Computed values

Formula, Symmetry, System, Theory, Result
TiN (titanium nitride), "Fm-3m, #225", "close-packed A-type ledge, whose riser is a square microfacet, on the (111) face (titanium termination), unreconstructed, one layer high, from the vicinal (335) surface with terraces 9.5 Å wide, second lowest-energy edge termination in PBEsol at midway chemical potentials, whose least coordinated atom is Ti with 3 neighbours, with 0.33 more N atoms per period than the crystal and its terraces would have, for the N atom with 5 neighbours within 2.53 Å", PBEsol, outward displacement from the bulk site (normal to the vicinal surface) 0.07 Å; mean change in its bond lengths from the bulk -1.5 %
Pt (platinum), "Fm-3m, #225", "kink in the {100}-microfaceted close-packed step (A step) on the (111) surface, unreconstructed, from vicinal (659), kink spacing 9.7 Å, terrace width 9.1 Å, averaged over Pt atoms with coordination number 9 (cutoff 3.32 Å)", PBEsol, outward displacement from the bulk site (normal to the vicinal surface) 0.00 Å; mean change in its bond lengths from the bulk -0.7 %; centre of its occupied d states (relative to the Fermi level) -2.82 eV
W (tungsten), "Im-3m, #229", "[0-11] step (for a miscut toward (100)) on the (211) surface, vicinal (12 5 5), 15.5 Å terraces, step height 1 ML, no reconstruction, avg. over W sites with CN = 8 for r_cut = 3.28 Å", PBEsol, outward displacement from the bulk site (normal to the vicinal surface) -0.16 Å; mean change in its bond lengths from the bulk -2.6 %; centre of its occupied d states (relative to the Fermi level) -2.23 eV